Computed values

Task: estimate the r²SCAN result for Zr₆MnCu (space group I4/mmm, no. 139).
Answer: magnetisation μ0M 0.16 T and spin polarisation at the Fermi level -9 %

Task: estimate the r2SCAN+rVV10 result for Ac₆MnGe₂S₁₄ (space group P3, no. 143).
Answer: Mn 3d electron count per atom (filled states) 5.3, mean energy of the filled manganese 3d states measured from the valence band edge -2.57 eV, Ac 6d electron count per atom (filled states) 1.8, Ac 5f electron count per atom (filled states) 0.5, mean energy of the filled actinium 5f states measured from the valence band edge -2.57 eV and Ge 4s electron count per atom (filled states) 1.2